Calculated properties

* trigonal ordered Hf₀.₆Ti₀.₄Se₁.₈Te₀.₂ (space group P3m1, no. 156), neutral tellurium-on-titanium antisite defect (Te_Ti) (next to 6 Se), supercell of 45 atoms: r²SCAN+D3(BJ) near-Fermi-level density of states (DOS, window half-width ≈ 0.4 eV) 0.211 states/eV per atom
* rhombohedral VMn₃Te₈ (space group R3̄m, no. 166), sheet, 2 layers thick: rVV10 cleavage energy E_cl 0.49 J m⁻²